Simulation summary

DFT-r2SCAN gives a Zn atom (bonded to 4 O; 3.24 Å from the defect) at an O vacancy holding one H (charge -1; as H on metal; the missing O was bonded to 2 In and 1 Ga; nearest metals Ga at 1.5 Å, In at 1.8 Å, In at 2.3 Å, Zn at 3.1 Å and Zn at 3.2 Å) in a-InGaZnO4 (cooling rate 3 K/ps) (remark: such values missed their lab check; a learned potential made the glass; it may ionize in a larger cell; metals trap two of the electrons, and in HSE06 such forms are almost never as stable as charge +1) a quadrupole coupling C_Q of ⁶⁷Zn of -19.3 MHz and a field-gradient asymmetry η of 0.79.